Computed values

[PBEsol on rescaled r2SCAN geometries] CoSi2 in Fm-3m, interstitial P, most stable site, P takes a site of Co and pushes that atom out, P next to 1 Co and 8 Si, host Co displaced off the lattice sites, P taken from PH3 with release of H2 (remark: not checked against measurements): solution energy (without zero-point energy) = 0.87 eV, solution energy (with zero-point energy from r2SCAN) = 0.70 eV
[HISS] monoclinic HfO2 in P2_1/c, W_i, M_tot = 1 μ_B at q = +5, M_tot = 0 μ_B at q = +4 (remark: the spin is unsure; an unsure charge correction): mass-weighted displacement ΔQ between the charge states (+5/+4) = 1.93 amu^½ Å, largest displacement of an atom between the charge states (+5/+4) = 0.10 Å